{"formula": "rhombohedral ordered Cd0.75Zn0.25Br2", "sg": "No. 166", "xc": "r²SCAN", "r2SCAN gap without the coupling [eV]": 3.53}
{"formula": "orthorhombic BeMgO2", "sg": "No. 33", "xc": "r²SCAN", "r2SCAN gap without the coupling [eV]": 5.57}
{"formula": "hexagonal B9Ba3LuO18", "sg": "No. 176", "xc": "r²SCAN", "r2SCAN gap without the coupling [eV]": 6.02}
{"formula": "C9H12ClN", "sg": "P-1", "xc": "r²SCAN", "r2SCAN gap without the coupling [eV]": 2.99}